According to a mean-field microkinetic model on optB88-vdW//rev-vdW-DF2 (worse than guessing on published processes), the EBCHDRu/H₂ thermal ALD process for Ru on Ru(101̄5) (doses: 10 Pa for 2 s then 100 Pa for 10 s, with 5 s purges, PhEt: ethylbenzene, chd: 1,3-cyclohexadiene) (remark: this model missed its lab check; every site acts as a step edge in the model; the precursor already loosens a ligand as it lands; the model has no sink for the precursor's carbon, so any that stays limits growth; unlimited, CVD-like growth from an endless supply of gas, with solid C favoured) has a net per-cycle Ru growth at 200 °C of 10 atoms/nm², a net per-cycle Ru growth at 300 °C of 2300 atoms/nm² and a net per-cycle Ru growth at 400 °C of 24000 atoms/nm². According to transition-state theory on r²SCAN+rVV10, the reaction O-H* + MoOCl4 → O-MoOCl3* + HCl on a-SiO₂ (4.1 OH/nm²) (1.45 nm² surface unit cell, gas-phase pressure of 10 Pa) (remark: this method missed its lab check on sticking probabilities; one patch of a glass that a learned potential made; the slab has a lower form) has an E_a(from adsorbed state, 250 °C) in the Arrhenius rate law of 0.40 eV, a log10(ν / s⁻¹) of the reaction out of the adsorbed state at 250 °C of 12.3, a log10 of the first-order rate constant for reaction of the adsorbed species, in s⁻¹, at 250 °C of 8.4, a log10(k_−1/s⁻¹) for the reverse step at 250 °C of 11.7 and a log10 of the reaction probability at 250 °C of -1.2. At the HSE06 on r²SCAN+rVV10 geometries level, Pca2₁ Hf₀.₅Zr₀.₅O₂ with 6.25% Sc on cation sites, compensated by vacancies on 1.56% of O sites ((001) layer under equibiaxial strain of -1%, one Hf₁₅Zr₁₅Sc₂O₆₃ special quasi-random cell, domain-wall-free switching with interchange of spacer and polar sublayers) (remark: not checked against measurements) shows a transition-state energy for polarization switching, relative to the initial polar state of 52.1 meV per formula unit. According to CCSD(T)//ωB97X-D3(BJ), the gas-phase dissociative electron attachment e⁻ + AlMe(AsH3) → Al(AsH3) + CH3⁻ (remark: not checked against measurements) has a thermochemical threshold at 0 K of 2.86 eV. According to B2GP-PLYP-D3(BJ)//ωB97X-D3(BJ), the gas-phase dissociation PhEt → C8H9 (SMILES C[CH]c1ccccc1) + H (parent molecule: ethylbenzene) (remark: not checked against measurements; spin-contaminated) has a 0 K bond dissociation energy of 3.76 eV. According to a collision-limit estimate on CCSD(T)//PBE0-D3(BJ), the gas-phase reaction CoBr2 → CoBr + Br (remark: not checked against measurements; a large T1 diagnostic) has a log10 of an upper bound on the high-pressure rate constant in s⁻¹ at 200 °C of -24.6, a log10 of an upper bound on the high-pressure rate constant in s⁻¹ at 300 °C of -17.4 and a log10 of an upper bound on the high-pressure rate constant in s⁻¹ at 400 °C of -12.4. At the r²SCAN+rVV10 in VASP level, atomic O adsorbed on bare anatase TiO2(001) (coverage 0.78 per nm²) (remark: not checked against measurements; the real surface's reconstruction is left out; a bond of the surface opens) shows a ΔE_ads (negative means binding) of -2.95 eV and an E_ads (vs. ½ O₂) of -0.14 eV. At the r²SCAN+rVV10 level, a free-standing (100) film of 8 cation layers cut from tetragonal (P42/nmc) HfO2 (indexed on a 3.6 × 3.6 × 5.2 Å cell, with 3 HCl taken up on each face per 37 Å² cell) (remark: not checked against measurements) shows a mean cation Bader charge Q_B in cation layer 1 from the surface, averaged over the upper and lower faces of 2.59 e, a mean cation Bader charge Q_B in cation layer 2 from the surface, averaged over the upper and lower faces of 2.66 e, a mean cation Bader charge Q_B in cation layer 3 from the surface, averaged over the upper and lower faces of 2.67 e and a mean cation Bader charge Q_B in cation layer 4 from the surface, averaged over the upper and lower faces of 2.68 e. At the r²SCAN+rVV10 level, a tetragonal PbTiO₃(001) thin film (space group P4mm) with aluminum (001) top and bottom electrodes shorted together (17 cation planes thick, ending in TiO2, fcc Al strained to fit the film, abrupt single-domain model) (remark: not checked against measurements; sensitive to the k-mesh; carriers spilled into the film in r2SCAN+rVV10, so barriers and fields reflect a pinned band edge, not the interface) shows a D (mid-film) of 84.7 μC/cm2. According to ωB97X-D3(BJ), gaseous Sb(NMe2)2⁻ (singlet, anion of: bis(dimethylamido)antimony) has a zero-point energy E_ZP of 4.404 eV. At the HISS level, a Ge3≡Ge• dangling bond near the GeO₂/Ge(001) interface, model 2 (located in Ge, interface 1 at a distance of 2.3 Å) (remark: one site in one model; one charge is only metastable; the same calculation in HSE06 failed its lab check on Si and SiC) shows a +1/0 CTL with respect to the VBM of Ge of -0.14 eV. At the DD-PBE0 on HSE06 geometries level, Hᵢ in zinc blende SiGe (an ordered alloy, charge 0, spin 1/2, about C3v symmetry, nucleus: Ge with 4 Si at 2.40 to 2.42 Å, 4.0 Å from the atom with the most spin, mean of 3 alike) (remark: this charge is never the stable one; probably depends on the cell's size; sensitive to the k-mesh) shows a site spin magnetisation (Voronoi-cell integration) of 0.020 electrons. According to r²SCAN+rVV10, a full inhibitor layer of benzotriazole (bound by benzotriazole → C6H5N3*) on bare W(110) (1.48 nm² cell, 2.0 molecules per nm²) (remark: sensitive to the site) has a mean interatomic distance of the C-W bonds to the surface of 2.44 Å, a mean interatomic distance of the N-W bonds to the surface of 2.15 Å, an average Bader partial charge of the largest surface-bound fragment of a molecule of -2.59 e and a change in the surface-normal dipole moment per cell compared with the uninhibited surface, positive if its positive end is on the vacuum side of 1.06 e Å. According to r²SCAN+rVV10, the reaction Si-H* + SiHCl3 → Si-Cl* + SiH2Cl2 (ligand's swap with surface hydrogen) on (2×1) dimer reconstruction of silicon (100) bearing one chemisorbed hydrogen atom on each dimer atom (computational cell spanning 1.18 nm^2) has a vibrational zero-point contribution to the energy barrier from the adsorbed state of -0.02 eV, a zero-point vibrational energy (ZPVE) correction to the transition state energy with respect to the isolated reactants of 0.00 eV, a zero-point energy correction to the adsorption energy before reaction of 0.02 eV and a vibrational zero-point energy of the separated products relative to the separated reactants of 0.00 eV. At the PBEsol ΔSCF on r²SCAN+rVV10 geometries level, a C atom (in CH3; bonded to 3 H, and to Ga of the surface) of reacted AlMe3 (split into C2H6Al (on O) and CH3 (on Ga)) on amorphous InGaZnO4 with 6.9 OH per nm² (coverage 0.86 per nm²) (remark: not checked against measurements; one small patch, and a learned potential made the glass; the surface is metastable, as it has a lower form; other products may be lower) shows a C 1s binding energy shift relative to C bonded to 3 H and Al in gas-phase trimethylaluminum of -1.03 eV. According to r²SCAN+rVV10 on rev-vdW-DF2 geometries, an ordered monolayer of the thiol C6H6S (R-SH → RS* + ½ H2, R = phenyl) on bare (110)-oriented tantalum surface (surface density 5.21 molecules per nm², 2 in each cell) (remark: not checked against measurements) has a ΔE_rxn per molecule (vs uncoated surface + gas, negative if favourable) of -3.21 eV and a bare-substrate work function of 5.02 eV. According to HISS, P_N in β-Si₃N₄ (space group P6₃/m, No. 176) (3-fold Si-coordinated N site, mean distance 1.74 Å, total magnetic moment 1 μB for q = +1 and 0 μB for q = 0, metastable configuration for q = +1) (remark: one charge is never the lowest (negative U); such values missed their lab check) has an energy released on relaxing charge state +1 from the equilibrium geometry of charge state 0 to its own of 1.15 eV and an energy released on relaxing charge state 0 from the equilibrium geometry of charge state +1 to its own of 1.07 eV. At the rev-vdW-DF2 level, the band of the C-H stretch of CH3 bonded to O (one mode per cell) at the reacting site after the step O-H* + Hf(OMe)4 → O-Hf(OMe)3* + MeOH on hydroxylated α-Al2O3(0001), with 15.3 bridging OH per nm² (1.4 nm² cell) (remark: not checked against measurements; the product may have lower forms) shows an integrated IR absorption intensity per cell, polarised along the surface normal of 7.6 km/mol. According to scalar-relativistic CCSD(T), a pair of neutral Zr and Ru atoms in vacuum (lowest state found, referenced to the free atoms) (remark: not checked against measurements) has an interatomic potential energy U(r) at r = 1.8 Å of -5.160 eV and an interatomic potential energy U(r) at r = 2 Å of -6.130 eV. According to HSE06 on r²SCAN geometries, a Ga atom (bonded to 4 O at 1.81 to 1.92 Å) in amorphous-phase Ga₂O₃ (defect-free quenched configuration #3) (remark: such values missed their lab check; a learned potential made the glass) has a ⁷¹Ga QCC (C_Q) of -20.5 MHz. According to r²SCAN+rVV10//rev-vdW-DF2, the reaction CH2CH* → CH2C* + H* on Si/Ti-terminated C54-TiSi2(131) (axes a < b < c) (remark: not checked against measurements) has a reaction energy relative to isolated adsorbed species, without coadsorbate interactions of 0.28 eV. At the HSE06 on r²SCAN geometries level, an H atom (neighbours Zn at 1.69 Å (which has 3 O), Zn at 1.72 Å (4 O); nearest O at 2.54 and 2.59 Å) at interstitial H (charge -1; as H on metal; nearest metals Zn at 1.7 Å, Zn at 1.7 Å, Zn at 2.6 Å, Ga at 2.6 Å and Zn at 3.4 Å) in amorphous GaZnO_x (Ga/Zn = 1/2) (remark: such values missed their lab check, which had only other elements; a learned potential made the glass; usually not the lowest form at this charge) shows a ²H C_Q of -0.042 MHz and an EFG tensor asymmetry of 0.65. According to PBE0-D3(BJ)//ωB97X-D3(BJ), the gas-phase dissociative electron attachment e⁻ + AsH2(OtBu) → AsH(OtBu) + H⁻ (remark: not checked against measurements) has a thermochemical threshold at 0 K of 2.21 eV. At the r²SCAN level, wurtzite-structure AlN containing 25 at.% magnesium and 25 at.% germanium relative to total cations (fully relaxed, single Al₂₄Mg₁₂Ge₁₂N₄₈ SQS) (remark: not checked against measurements) shows a cell length a of 3.175 Å and a unit-cell edge c of 5.086 Å. At the r²SCAN level, the Nᵢ–Hᵢ pair in 4H-SiC (space group P6₃mc, No. 186) (4H, q = 0, Cs symmetry) shows a H–C bond length at the defect of 1.094 Å, a N–C bond length at the defect of 1.409 Å and a net integrated spin magnetization of 0 Bohr magnetons. At the CCSD(T)//PBE0-D3(BJ) level, the gas-phase reaction Al(CH3CH(CH2)CH3)2Cp → AlCp + CH3CH(CH3)CH2CH2CH(CH3)CH3 (remark: not checked against measurements) shows a ΔH_r(T = 298 K) of 25.4 kJ/mol. According to PBEsol on r²SCAN geometries, the APB on (110) in BN (space group F4̄3m, No. 216) (offset in-plane from the ideal structure, free-electron density n_e = 10×10²⁰/cm³) (remark: not checked against measurements) has a planar fault energy of 5811 mJ/m². According to r²SCAN+rVV10, the reaction Mo* + 6 CO(g) → Mo(CO)6(g) at the added Mo atom (originally bonded to 4 Mo) on Mo(110) with an adatom (1.75 nm² cell) (remark: not checked against measurements) has a ΔE_rxn per atom removed (overall reaction) of -6.19 eV. According to r²SCAN on r²SCAN+rVV10 geometries, one CH4 molecule in amorphous Si₄₀C₄₄H₆₀ (SiC:H, [H] = 42 at.%) (at the critical doorway of a single cell, a ring made of 10 Si and 10 C, centred 1.29 Å from the nearest atom in the unperturbed glass structure, closest approach (H–H) of 1.69 Å) (remark: not checked against measurements; the glass is a bond-switching model) has a percolation barrier for permeation through the glass, measured from the free gas of 2.97 eV and a diffusion activation energy E_D (maximum along the most favourable pathway through the glass, measured from the most stable site) of 2.52 eV. According to r²SCAN-D4//ωB97X-D3(BJ), the gas-phase dissociative ionization e⁻ + SiF3(dmp) → SiF3 + dmp⁺ (rearranged) + 2 e⁻ (dmp: 3-dimethylaminopropyl) (remark: not checked against measurements) has a thermochemical threshold at 0 K of 9.20 eV. At the r²SCAN+rVV10 level, an unsupported (110) nanosheet comprising 6 cationic layers of t-ZrO₂ (P42/nmc) (planes indexed using lattice constants 3.6, 3.6, 5.2 Å, after adsorption of 2 H₂O on each face of the 26 Å² cell) (remark: not checked against measurements; sensitive to the arrangement of H; the k-mesh can miss a band edge) shows a mean ionization potential (IP) of the top and bottom surfaces of 5.97 eV, an electron affinity referenced to the mean vacuum level of the two surfaces of 1.33 eV and a calculated E_gap (counting any surface states) of 4.65 eV. At the r²SCAN level, an O vacancy (charge +1; the missing O was bonded to 1 In, 1 Ga and 1 Zn; nearest metals Ga at 1.7 Å, In at 2.1 Å, Zn at 2.4 Å, In at 3.5 Å and In at 3.5 Å) in amorphous InGaZnO_x (In/Ga/Zn molar ratio 1/1/4) (remark: not checked against measurements; a learned potential made the glass; it may ionize in a larger cell; this form is never the stable one in HSE06) shows a standard deviation of the full EPR spectrum due to In, Ga and H hyperfine splittings of 93.3 mT, a standard deviation of the full EPR spectrum due to In, Ga and H hyperfine splittings excluding the largest-contributing nucleus of 64.4 mT and a spin-density participation ratio normalised to a cell of about 160 atoms of 0.055.